Calculated properties

We ran PBEsol ΔSCF on r²SCAN geometries on the P-P pair (P_In–P_In) in indium phosphide (InP) (charge +2, atom: In with 4 P at 2.53 to 2.65 Å, 4.1 Å from the defect) (remark: such values missed their lab check, which had only other elements; one k-point can split like atoms by about 0.3 eV) and found that its change in indium 3d binding energy from its perfect-crystal value is 0.65 eV. When the band of the antisymmetric Si-O stretch of O bonded to two Si (one mode per cell) at the reacting site after the step O-H* + SiMe2(NMe2)2 → O-SiMe(NMe2)2* + CH4 on (101) surface of α-cristobalite SiO2 with 4.9 Q³ silanols/nm² (cell area 1.6 nm²) is calculated with r²SCAN+rVV10 (remark: not checked against measurements; the product may have lower forms), the IIR per cell (E ⊥ surface) is 240 km/mol.